Computed values

1. Zn4S2SeTe [Pm, no. 6], ε_biax = -1.6% in the (001) plane: PBEsol directionally averaged hole effective mass (harmonic mean) 0.281 m_0, ΔE vs. the undeformed cell 4.263 meV/atom, average in-plane normal stress (+ tensile, − compressive) -1.953 GPa
2. Al6Si5 [R-3c, no. 167], at 10 GPa: r²SCAN directionally averaged hole effective mass (harmonic mean) 0.354 m_0
3. Cu3AgAl4O8 [R-3m, no. 166]: mTASK directionally averaged hole effective mass (harmonic mean) 1.033 m_0
4. Rb2SrSn2S4 [C2/m], +1% biaxial strain in the (001) plane: r²SCAN (remark: doubtful) directionally averaged hole effective mass (harmonic mean) 0.590 m_0
5. AgCd2GaS4 [Pmn21], -3% biaxial strain in the (001) plane: PBEsol+D3(BJ) directionally averaged hole effective mass (harmonic mean) 0.398 m_0
6. Ag4SiGeS6 [Cm, no. 8], at 2 GPa: r²SCAN directionally averaged hole effective mass (harmonic mean) 0.963 m_0
7. Cs2MnF2Cl4 [I4/mmm, no. 139]: PBEsol (remark: doubtful) directionally averaged hole effective mass (harmonic mean) 1.408 m_0
8. Hf2Zr2S5Se3 [Pm, no. 6]: GLLB-SC directionally averaged hole effective mass (harmonic mean) 0.340 m_0
9. InGaAl8As4P6 [Pm, no. 6]: r²SCAN directionally averaged hole effective mass (harmonic mean) 0.310 m_0
10. CdZn4O5 [Immm, no. 71]: BEEF-vdW (remark: doubtful) directionally averaged hole effective mass (harmonic mean) 1.059 m_0
11. Pb3Sn2ZnS6 [C2/m]: r²SCAN (remark: doubtful) directionally averaged hole effective mass (harmonic mean) 0.188 m_0
12. CH4N2Se [Pmc21, no. 26], applied [100]–[001] shear of +5.4%: r2SCAN+D3(BJ) (remark: doubtful) directionally averaged hole effective mass (harmonic mean) 1.144 m_0